Relaxed structures from a DFT study of Cu3Sn (Pmmn); D0a structure, axes b < c < a, in shear on (010) along [001]

They can include metastable forms, forms that only their symmetry keeps from distorting, and reference structures, such as a clean host or a free molecule. Many lattices were held, and may come from another functional.

The crystal (Cu3Sn), relaxed in r2SCAN with its shear strain held at 1.4% and its other strains free:
{"group": "P2_1/m", "cell": {"a": 4.287, "b": 5.47, "c": 4.78, "beta": 90.8}, "sites": [["Cu", "2e", 0.2505, 0.75, 0.701], ["Cu", "4f", 0.2497, 0.0031, 0.1552], ["Sn", "2e", 0.2498, 0.25, 0.6581]]}

The crystal (Cu3Sn), relaxed in r2SCAN with its shear strain held at 3.5% and its other strains free:
{"group": "P2_1/m", "cell": {"a": 4.298, "b": 5.47, "c": 4.772, "beta": 92.0}, "sites": [["Cu", "2e", 0.2513, 0.75, 0.201], ["Cu", "4f", 0.2494, 0.0029, 0.6561], ["Sn", "2e", 0.2496, 0.25, 0.1589]]}

The crystal (Cu3Sn), relaxed in r2SCAN with its shear strain held at 7% and its other strains free:
{"group": "P2_1/m", "cell": {"a": 4.334, "b": 5.465, "c": 4.749, "beta": 93.97}, "sites": [["Cu", "2e", 0.2534, 0.75, 0.2012], ["Cu", "4f", 0.2481, 0.0023, 0.6591], ["Sn", "2e", 0.2492, 0.25, 0.1615]]}

The crystal (Cu3Sn), relaxed in r2SCAN with its shear strain held at 10.5% and its other strains free:
{"group": "P2_1/m", "cell": {"a": 4.382, "b": 5.463, "c": 4.723, "beta": 95.89}, "sites": [["Cu", "2e", 0.2562, 0.75, 0.2025], ["Cu", "4f", 0.2456, 0.0017, 0.6642], ["Sn", "2e", 0.2494, 0.25, 0.166]]}

The crystal (Cu3Sn), relaxed in r2SCAN with its shear strain held at 14% and its other strains free:
{"group": "P2_1/m", "cell": {"a": 4.45, "b": 5.473, "c": 4.669, "beta": 97.75}, "sites": [["Cu", "2e", 0.2594, 0.75, 0.7052], ["Cu", "4f", 0.2414, 0.0005, 0.1746], ["Sn", "2e", 0.2504, 0.25, 0.6764]]}

The crystal (Cu3Sn), relaxed in r2SCAN with its shear strain held at 8.75% and its other strains free:
{"group": "P2_1/m", "cell": {"a": 4.357, "b": 5.464, "c": 4.737, "beta": 94.94}, "sites": [["Cu", "2e", 0.2549, 0.75, 0.2018], ["Cu", "4f", 0.2468, 0.002, 0.6614], ["Sn", "2e", 0.2493, 0.25, 0.1634]]}

The crystal (Cu3Sn), relaxed in r2SCAN with its shear strain held at 13.13% and its other strains free:
{"group": "P2_1/m", "cell": {"a": 4.428, "b": 5.471, "c": 4.686, "beta": 97.3}, "sites": [["Cu", "2e", 0.2583, 0.75, 0.2048], ["Cu", "4f", 0.2427, 0.0011, 0.6717], ["Sn", "2e", 0.2499, 0.25, 0.1734]]}

The crystal (Cu3Sn), relaxed in r2SCAN with its shear strain held at 12.25% and its other strains free:
{"group": "P2_1/m", "cell": {"a": 4.41, "b": 5.468, "c": 4.702, "beta": 96.83}, "sites": [["Cu", "2e", 0.2574, 0.75, 0.2041], ["Cu", "4f", 0.2438, 0.0014, 0.6689], ["Sn", "2e", 0.2497, 0.25, 0.1705]]}

The crystal (Cu3Sn), relaxed in PBEsol with its shear strain held at 1.4% and its other strains free:
{"group": "P2_1/m", "cell": {"a": 4.265, "b": 5.437, "c": 4.765, "beta": 90.8}, "sites": [["Cu", "2e", 0.2505, 0.75, 0.701], ["Cu", "4f", 0.2497, 0.0028, 0.1553], ["Sn", "2e", 0.2498, 0.25, 0.6568]]}

The crystal (Cu3Sn), relaxed in PBEsol with its shear strain held at 3.5% and its other strains free:
{"group": "P2_1/m", "cell": {"a": 4.277, "b": 5.436, "c": 4.756, "beta": 92.0}, "sites": [["Cu", "2e", 0.2515, 0.75, 0.201], ["Cu", "4f", 0.2493, 0.0027, 0.6561], ["Sn", "2e", 0.2496, 0.25, 0.1576]]}

The crystal (Cu3Sn), relaxed in PBEsol with its shear strain held at 7% and its other strains free:
{"group": "P2_1/m", "cell": {"a": 4.315, "b": 5.431, "c": 4.733, "beta": 93.97}, "sites": [["Cu", "2e", 0.2536, 0.75, 0.2009], ["Cu", "4f", 0.2481, 0.0021, 0.6588], ["Sn", "2e", 0.2492, 0.25, 0.1601]]}

The crystal (Cu3Sn), relaxed in PBEsol with its shear strain held at 10.5% and its other strains free:
{"group": "P2_1/m", "cell": {"a": 4.363, "b": 5.427, "c": 4.705, "beta": 95.89}, "sites": [["Cu", "2e", 0.2564, 0.75, 0.2022], ["Cu", "4f", 0.2458, 0.0014, 0.6638], ["Sn", "2e", 0.2491, 0.25, 0.1647]]}

The crystal (Cu3Sn), relaxed in PBEsol with its shear strain held at 14% and its other strains free:
{"group": "P2_1/m", "cell": {"a": 4.431, "b": 5.428, "c": 4.659, "beta": 97.74}, "sites": [["Cu", "2e", 0.2594, 0.75, 0.2053], ["Cu", "4f", 0.2416, 0.0003, 0.6737], ["Sn", "2e", 0.2502, 0.25, 0.1744]]}

The crystal (Cu3Sn), relaxed in PBEsol with its shear strain held at 8.75% and its other strains free:
{"group": "P2_1/m", "cell": {"a": 4.337, "b": 5.429, "c": 4.721, "beta": 94.93}, "sites": [["Cu", "2e", 0.2547, 0.75, 0.2016], ["Cu", "4f", 0.2471, 0.0019, 0.661], ["Sn", "2e", 0.2492, 0.25, 0.1621]]}

The crystal (Cu3Sn), relaxed in PBEsol with its shear strain held at 13.13% and its other strains free:
{"group": "P2_1/m", "cell": {"a": 4.411, "b": 5.43, "c": 4.674, "beta": 97.29}, "sites": [["Cu", "2e", 0.2586, 0.75, 0.2043], ["Cu", "4f", 0.2429, 0.0008, 0.6706], ["Sn", "2e", 0.2497, 0.25, 0.1713]]}

The crystal (Cu3Sn), relaxed in PBEsol with its shear strain held at 12.25% and its other strains free:
{"group": "P2_1/m", "cell": {"a": 4.394, "b": 5.428, "c": 4.687, "beta": 96.83}, "sites": [["Cu", "2e", 0.2577, 0.75, 0.2036], ["Cu", "4f", 0.244, 0.0011, 0.6679], ["Sn", "2e", 0.2495, 0.25, 0.1686]]}

The crystal (Cu3Sn), relaxed in RPBE with its shear strain held at 1.4% and its other strains free:
{"group": "P2_1/m", "cell": {"a": 4.386, "b": 5.606, "c": 4.917, "beta": 90.8}, "sites": [["Cu", "2e", 0.2503, 0.75, 0.7021], ["Cu", "4f", 0.2498, 0.0029, 0.155], ["Sn", "2e", 0.2497, 0.25, 0.6567]]}

The crystal (Cu3Sn), relaxed in RPBE with its shear strain held at 3.5% and its other strains free:
{"group": "P2_1/m", "cell": {"a": 4.398, "b": 5.604, "c": 4.912, "beta": 92.0}, "sites": [["Cu", "2e", 0.251, 0.75, 0.2025], ["Cu", "4f", 0.2495, 0.0029, 0.6555], ["Sn", "2e", 0.2496, 0.25, 0.1572]]}

The crystal (Cu3Sn), relaxed in RPBE with its shear strain held at 7% and its other strains free:
{"group": "P2_1/m", "cell": {"a": 4.437, "b": 5.598, "c": 4.887, "beta": 93.97}, "sites": [["Cu", "2e", 0.2523, 0.75, 0.7028], ["Cu", "4f", 0.2485, 0.0025, 0.1585], ["Sn", "2e", 0.2492, 0.25, 0.6598]]}

The crystal (Cu3Sn), relaxed in RPBE with its shear strain held at 10.5% and its other strains free:
{"group": "P2_1/m", "cell": {"a": 4.488, "b": 5.595, "c": 4.861, "beta": 95.89}, "sites": [["Cu", "2e", 0.2547, 0.75, 0.7042], ["Cu", "4f", 0.2462, 0.0019, 0.1634], ["Sn", "2e", 0.2493, 0.25, 0.6641]]}

The crystal (Cu3Sn), relaxed in RPBE with its shear strain held at 14% and its other strains free:
{"group": "P2_1/m", "cell": {"a": 4.559, "b": 5.587, "c": 4.821, "beta": 97.74}, "sites": [["Cu", "2e", 0.2574, 0.75, 0.2071], ["Cu", "4f", 0.242, 0.0008, 0.6727], ["Sn", "2e", 0.2505, 0.25, 0.173]]}

The crystal (Cu3Sn), relaxed in RPBE with its shear strain held at 17.5% and its other strains free:
{"group": "P2_1/m", "cell": {"a": 4.635, "b": 5.613, "c": 4.746, "beta": 99.53}, "sites": [["Cu", "2e", 0.2593, 0.75, 0.7179], ["Cu", "4f", 0.2341, 0.0001, 0.1948], ["Sn", "2e", 0.256, 0.25, 0.6964]]}

The crystal (Cu3Sn), relaxed in RPBE with its shear strain held at 8.75% and its other strains free:
{"group": "P2_1/m", "cell": {"a": 4.461, "b": 5.596, "c": 4.874, "beta": 94.93}, "sites": [["Cu", "2e", 0.2533, 0.75, 0.7033], ["Cu", "4f", 0.2475, 0.0022, 0.1607], ["Sn", "2e", 0.2492, 0.25, 0.6617]]}

The crystal (Cu3Sn), relaxed in RPBE with its shear strain held at 13.03% and its other strains free:
{"group": "P2_1/m", "cell": {"a": 4.536, "b": 5.589, "c": 4.835, "beta": 97.23}, "sites": [["Cu", "2e", 0.2564, 0.75, 0.7067], ["Cu", "4f", 0.2432, 0.0014, 0.1697], ["Sn", "2e", 0.2501, 0.25, 0.6699]]}

The crystal (Cu3Sn), relaxed in RPBE with its shear strain held at 12.06% and its other strains free:
{"group": "P2_1/m", "cell": {"a": 4.517, "b": 5.59, "c": 4.846, "beta": 96.72}, "sites": [["Cu", "2e", 0.2557, 0.75, 0.2056], ["Cu", "4f", 0.2444, 0.0017, 0.667], ["Sn", "2e", 0.2499, 0.25, 0.1673]]}
